First-principles data

With r2SCAN meta-GGA, we obtain for scandium magnesium carbide (Sc<sub>2</sub>MgC) (P6<sub>3</sub>/mmc, #194) an unscreened plasma energy of the conduction electrons of 1.91 eV, a lowest unscreened intraband plasma energy over electric-field directions of 1.23 eV, a lowest plasmon frequency of 7.24 eV, a Q<sub>LSP</sub> (−ε′/ε″) at 633 nm of 0.00, an α<sub>s</sub> (opaque sample) of 46 % and a fraction of daylight transmitted by a 10-nm-thick film of 39 %.
Calculations on VCrB3 (Cmcm) with r2SCAN meta-GGA yield a largest local spin moment inside an integration sphere of 1.67 μB.